First-principles data

| Formula | Case | Method | Highest harmonic frequency [1/cm] |
|---|---|---|---|
| aqueous C4H14N3⁺ | singlet, protonated at amine N; ligand, in any protonation state: diethylenetriamine | B3LYP-D4/C-PCM with no outer waters | 3580 |
| aqueous [ZrF(H2O)7]³⁺ | dodecahedral, singlet | B3LYP-D4/C-PCM with no outer waters | 3813 |
| aqueous HS2O3⁻ | singlet, protonated at S; ligand, in any protonation state: thiosulfate | B3LYP-D4/C-PCM with no outer waters | 2642 |
| [In(OH)2(H2O)4]⁺ in aqueous solution | S = 0 state in an octahedral environment | B3LYP-D4/C-PCM with no outer waters | 3817 |